Measurements on CdF2 (Fm-3m) find a band gap of 8.0 eV (cubic fluorite). When fluorite CdF2 (space group Fm-3m) is calculated with HSE06+D3, the computed E_g is 5.23 eV.

As measured, Cu2Sb (P4/nmm) has a formation enthalpy of -11.7 kJ/mol (298 K). We ran RPA on Cu2Sb (space group P4/nmm) (on the r2SCAN structure) and found that its E_f is -0.04 eV atom⁻¹.